Calculated properties

* BaSrCrSnO6 (F-43m), -1.5% biaxial strain in the (001) plane: r²SCAN crystallographic density Dx 6.503 g/cc, average nearest-neighbor distance 2.106 Å, shortest bond length from Sn to its first coordination sphere 2.043 Å, maximum first-shell bond length around tin 2.054 Å, out-of-plane strain ε⊥ for the (001) orientation 1.731 %
* Ti8CoPd3 (P4/mmm): MACE-MPA-0 (machine-learned potential) bulk modulus K 161 GPa
* Ag3InSnBi (R3): PET-OMat-S (machine-learned potential) mean atomic volume 24 A^3/atom
* ScCr2Ge2 (I4/mmm), -1.5% biaxial strain in the (001) plane: PET-OMat-S (machine-learned potential) mean atomic volume 16 A^3/atom
* Rb2GeBr2I2 (I4/mmm, tetragonal), +2% biaxial strain parallel to (001): HSE calculated direct gap Eg,dir 1.897 eV, harmonic mean of the directional hole effective masses 0.263 m_0, E_strained − E_unstrained 3.812 meV atom⁻¹, ⟨σ∥⟩ (tension positive) 0.728 GPa
* AuNiS2 (P2/c, monoclinic): r²SCAN (remark: without LO-TO splitting) highest-frequency Γ mode without LO–TO splitting 386 cm-1
* PbSnSeTe (Amm2, orthorhombic): LDA (remark: doubtful: it includes the strain energy of another functional's geometry) formation energy -0.3 eV atom⁻¹
* C26H8Br2F14N2O4 (P-1, triclinic), at p = 2 GPa: LDA (remark: doubtful) harmonic mean of the directional hole effective masses 4.813 m_0
* Ni3Sb (P6_3/mmc, hexagonal): MS1 electronic DOS in a window of about ±0.2 eV centered on the Fermi energy 0.723 states/eV per atom
* Ir8Ni (I4/mmm, tetragonal), uniaxial strain ∥ [100]: +1.5%, transverse dimensions constant: LDA electronic DOS in a window of about ±0.2 eV centered on the Fermi energy 1.115 states/eV per atom
* Ba2Ni3O5 (Cmmm, orthorhombic): GGA-PBEsol crystallographic density Dx 6.237 g/cc, average nearest-neighbor distance 2.029 Å, unit-cell edge length a 3.776 Å, b-axis length 19.11 Å, c-axis length 3.915 Å, mean distance d_avg of the 4 nearest atoms from the Ni site 1.879 Å
* Sr2LuO3F (P4/nmm, tetragonal): r²SCAN formation energy -3.5 eV atom⁻¹
* LiAg2TlSe2 (P-3m1, trigonal): LDA mean atomic volume 21 A^3/atom
* C5H12Cl2N4OZn (P-1, triclinic): r2SCAN+D3(BJ) conduction-band effective mass 3.26 m_0
* WHf3O8 (Immm, orthorhombic): GGA-PBEsol formation energy -3.1 eV atom⁻¹
* ScTiAg4 (P4/mmm, tetragonal), constrained to the ScTiCu4 lattice: r²SCAN electronic DOS in a window of about ±0.2 eV centered on the Fermi energy 0.278 states/eV per atom, spin polarization near EF 7.49 %, maximum spin magnetic moment on a single atom 0.514 μB
* C2Cl4N3P (Cmcm, orthorhombic), at p = 1.5 GPa: r2SCAN+rVV10 harmonic mean of the directional hole effective masses 1.539 m_0
* Mn4N (Pm-3m, cubic), ε_[111] = -0.8%, uniaxial: LDA net spin moment 0.3 μ_B/atom [expt.: unstrained Mn4N (ε, Pm-3m): saturation moment per atom = 0.228 μB (77 K, magnetic measurement)]
* Co5Al2In (Cmmm, orthorhombic): PBEsol+DMFT calculated band-gap energy 0.0 eV
* Li2CdSiS3Te (Cm, monoclinic): HSE mean atomic volume 23 A^3/atom
* IrAuF6 (R-3, rhombohedral): r²SCAN maximum spin magnetic moment on a single atom 0.842 μB
* Ca2Co2SiN (Immm, orthorhombic): MS1 electronic DOS in a window of about ±0.2 eV centered on the Fermi energy 0.477 states/eV per atom
* C7H4BrNO (P2_1, monoclinic): GW (G0W0@PBEsol) calculated band-gap energy 5.0 eV
* GeSe2 (P4_12_12, tetragonal): HSE calculated direct gap Eg,dir 2.500 eV, harmonic mean of the directional hole effective masses 0.761 m_0 [expt.: GeSe2 (P21/c): band gap = 2.5 eV (crystalline)]
* Ti2Mo8AlNi (P-1): PET-OMat-S (machine-learned potential) modulus of rigidity (Hill average) 59.92 GPa, VRH-averaged elastic modulus E 162.9 GPa, ν_VRH 0.359, polycrystalline longitudinal sound velocity 5.649 km/s, polycrystalline shear wave velocity 2.650 km/s, θD from the mean sound velocity 357.1 K
* BaSrCo4P8 (P4/mmm, tetragonal), +2% biaxial strain parallel to (001): LDA (remark: doubtful) E_strained − E_unstrained 9.268 meV atom⁻¹
* Sr2Nb2O7 (Cmc21): HSE calculated band-gap energy 4.2 eV [expt.: band gap = 4.1 eV ((110) layered perovskite)]
* C4H20B4F2N2O6 (P-1, triclinic), at p = 3 GPa: r2SCAN+D3(BJ)-ATM+SOC mean atomic volume 7 A^3/atom
* Co2AlPb2 (P-3m1, trigonal): r²SCAN bulk modulus K 50 GPa
* HgI (I4/mmm, tetragonal): HSE06+D3 calculated direct gap Eg,dir 2.758 eV
* Co4FeVS8 (R3m): PET-OMat-S (machine-learned potential) minimum optical phonon frequency ω_min at the Γ point (imaginary modes negative) 158.3 cm-1
* C4H16Cl6N2Pt (Immm, orthorhombic), at p = 8 GPa: rVV10 conduction-band effective mass 0.78 m_0